Within HSE06 on r2SCAN+rVV10 geometries, monoclinic P21/c ZrO2 doped with 6.25% Sn on the cation sites (Zr30Sn2O64 SQS supercell, one configuration, matched to the polar phase's (111) plane at +2% biaxial strain, own lowest-energy orientation) (remark: not checked against measurements) is found to have a highest filled level relative to the polar Pca21 film's (aligned at the anions) of -0.16 eV and a lowest empty level relative to the polar Pca21 film's (aligned at the anions) of -0.14 eV.